Calculated properties

Compound & Symmetry & Method & Average volume per atom [Å3/atom] \\
\hline
CsAtF2 & R-3m & r2SCAN meta-GGA & 34.0 \\